Computed values

Formula; Space group; System; Method; Result
ZrPd6Zn; P4/mmm; -; DFT (r2SCAN); volume 15 Å³ per atom
SrAg2GeSe4; I-4; -; DFT (r2SCAN); "density 4.93 g/cm³; energy above competing phases 113 meV/atom; cohesive energy 3.37 eV/atom"
BiCu3Ni4O12; Im-3; -; DFT (r2SCAN); "largest atomic moment 0.92 μB; magnetisation 0.25 T; size of the spin polarisation at Fermi level 100 %; lead of parallel spins over the best other order 19 meV per magnetic atom"
α-NaFeO2-type SrHfN2; R-3m; -; DFT (r2SCAN); "density 8.56 g/cm³; energy above competing phases 17 meV/atom; cohesive energy 6.03 eV/atom"
NbMoB; Cmcm; (151) slab; DFT-PBEsol; work function 3.9 eV
Hf3Ga2Sb; Cmcm; -; DFT (r2SCAN); formation energy -0.5 eV per atom
Nb2Au3; I4/mmm; (001) slab; the study of adsorption in HSE06 (starting from r²SCAN's structures); "adsorption energy of H by HSE06 0.04 eV; adsorption energy of N by HSE06 1.86 eV; adsorption energy of H less that of N by HSE06 -1.82 eV"
HfTeSe; P3m1; (10-13) slab; r²SCAN+D4; surface energy 0.4 J/m²
Cu2CdO4; I41/a; (211) slab; DFT (r2SCAN); surface energy 1.3 J/m²
Sc2NCl2; P-3m1; -; vdW-DF3-opt2; formation energy -2.2 eV per atom
Ga3O3N; R-3m; -; DFT (r2SCAN); net magnetic moment 0.0 μB per atom
Zr2N; I41/amd; -; DFT (r2SCAN); bulk modulus 169 GPa